W2MoS3Se3 (space group Cm) by PET-OMAD-S+D3(BJ) (machine-learned potential) → G_VRH 48.64 GPa, VRH Young's modulus 119.8 GPa, Voigt-Reuss-Hill Poisson ratio ν_VRH 0.231
Y2TiAlN4 (space group P-42m) by DFT (PBE) → density of states within about 0.4 eV of the Fermi energy 0.314 states/eV per atom
rhombohedral As1 Ga2 N1(11-20) (space group R3m), 3.6 Å thick film by DFT (r2SCAN) → VBM depth below vacuum 5.67 eV
1T-CrTe2 (space group P-3m1), sheet, 1 layer by vdW-DF → computed band gap 0.00 eV
GaAlNAs (space group P3m1) by LDA+SOC → density of states within about 0.2 eV of the Fermi energy 0.145 states/eV per atom
orthorhombic O4 Sr2 Ti1 (space group Fmmm), neutral vacant Sr site, (110) biaxial strain ε = -2% (indexed on the ordered crystal's axes), 35 atoms per cell, elemental reference states by DFT (PBE) → defect formation enthalpy ΔH_f 7.83 eV
tetragonal Hf1 O8 Si2 Sn1 (space group I-4m2), neutral vacant O site (3-fold site), 36-atom supercell by DFT (PBEsol) → largest host-atom relaxation distance 0.538 Å
rhombohedral Al1 Ga1 O3 (space group R3c), Zn substituting for Ga, on 1 of 8 sublattice sites by DFT (PBEsol) → cell length a 4.896 Å, lattice parameter c 13.22 Å, mean dopant–neighbour distance over the 6 closest atoms 2.066 Å, relative change in volume per atom 0.411 %